DFT results

Q: What does r²SCAN+rVV10 give for Cs2HgSnSe4 (C2/c)?
A: The density is 5.27 g/cm³, the energy above competing phases is -12 meV/atom and the cohesive energy is 2.98 eV/atom.

Q: What does DFT-r2SCAN give for Er2AgO4 (Cmce)?
A: The density is 9.10 g/cm³ and the energy above competing phases is 22 meV/atom.

Task: estimate the DFT-r2SCAN result for ScW2B3 (Cmcm).
Answer: density 11.40 g/cm³, cohesive energy 6.95 eV/atom and states at Fermi level 0.188 per eV per atom

Q: What does DFT-r2SCAN give for Li2LuHfN3 (R3m)?
A: The density is 8.87 g/cm³, the energy above competing phases is 33 meV/atom and the cohesive energy is 5.56 eV/atom.